a-HfO2 with an OH site density of 6.7 sites/nm², reaction [C6H5N]H* + Y(MeCp)3 → [C6H5N]Y(MeCp)2* + MeCpH (Y(MeCp)3 = tris(methylcyclopentadienyl)yttrium) at a full inhibitor layer of aniline (bound by aniline + OH* → C6H6N* + H2O; 4.2 per nm²), less one molecule per cell,, 1.19 nm² cell, gas at 10 Pa by transition-state theory on ωB97M-V//r2SCAN+rVV10 (remark: not checked against measurements; an unconfirmed saddle; one patch of a glass that a learned potential made; the separated products may be too high; with estimated vibrations) -> common logarithm of the net per-site reaction rate in s⁻¹ at 150 °C, competition from other reactions ignored -18.1, common logarithm of the net per-site reaction rate in s⁻¹ at 250 °C, competition from other reactions ignored -15.2, common logarithm of the net per-site reaction rate in s⁻¹ at 350 °C, competition from other reactions ignored -13.3